DFT results

At the LDA level, anatase TiO2 (uniaxial strain ε = +1% along [001]) shows a ΔE vs. the undeformed cell of 0.296 meV per atom and a uniaxial stress (tension positive) of 1.062 GPa.

According to PET-OMat-S (machine-learned potential), rutile IrO2 (uniaxial strain ε = -1% along [110]) has a ΔE vs. the undeformed cell of 1.368 meV per atom and a uniaxial stress (tension positive) of -4.057 GPa.

At the PET-MAD-S 1.6 (machine-learned potential) level, SrCd2As2 (space group P-3m1) (uniaxial strain ε = +3% along [1-100]) shows a ΔE vs. the undeformed cell of 5.666 meV per atom and a uniaxial stress (tension positive) of 2.334 GPa.

According to r2SCAN+rVV10, CdHgSe2 (space group P-4m2) (-4.5% biaxial strain in the (001) plane, other dimensions held) has a ΔE vs. the undeformed cell of 47.07 meV per atom and a mean biaxial stress (tension positive) of -6.252 GPa.

According to SevenNet-l3i5 (machine-learned potential), Ga6SbAs5 (space group P3m1) (+3% biaxial strain in the (11-20) plane) has a ΔE vs. the undeformed cell of 13.67 meV per atom and a mean biaxial stress (tension positive) of 2.867 GPa.

At the PET-OMat-S (machine-learned potential) level, SnGeSi2O8 (space group P1) (+0.8% uniaxial strain along [001]) shows a ΔE vs. the undeformed cell of 0.318 meV per atom and a uniaxial stress (tension positive) of 0.739 GPa.

At the SevenNet-l3i5+D3(BJ) (machine-learned potential) level, GeC (space group P3m1) (under biaxial strain of -3% in the (0001) plane) shows a ΔE vs. the undeformed cell of 32.87 meV per atom and a mean biaxial stress (tension positive) of -15.72 GPa.

At the PET-OMat-S (machine-learned potential) level, WMoO6 (space group Pmma) (under biaxial strain of -1% in the (100) plane) shows a ΔE vs. the undeformed cell of 3.790 meV per atom and a mean biaxial stress (tension positive) of -4.408 GPa.

At the PW91 level, zinc-blende CdS (space group F-43m) (-3% uniaxial strain along [001]) shows a ΔE vs. the undeformed cell of 1.945 meV per atom and a uniaxial stress (tension positive) of -0.717 GPa.

At the PBEsol level, Zr3Nb2O10 (space group C2/m) (uniaxial strain ε = -0.8% along [100]) shows a ΔE vs. the undeformed cell of 0.332 meV per atom and a uniaxial stress (tension positive) of -1.458 GPa.

According to PBE+D3(BJ), In2TeSe (space group Cm) (under biaxial strain of -1.2% in the (001) plane) has a ΔE vs. the undeformed cell of 1.963 meV per atom and a mean biaxial stress (tension positive) of -0.817 GPa.

According to PET-OMat-S (machine-learned potential), Ta5Ge3 (space group I4/mcm) (uniaxial strain ε = +1% along [110]) has a ΔE vs. the undeformed cell of 1.491 meV per atom and a uniaxial stress (tension positive) of 2.823 GPa.